shorted MIM capacitor with a wurtzite Al0.67Sc0.33N(0001) layer and SrMoO3(001) electrodes (SrO termination), 8 cation planes thick, ordered alloy with zigzag chains of the rarer cation, cubic perovskite SrMoO3 strained to fit the film, abrupt single-domain model / r²SCAN+rVV10 (remark: not checked against measurements; an electrode reconstructed) / out-of-plane lattice strain in the center of the film relative to bulk under the same in-plane strain -2.0 %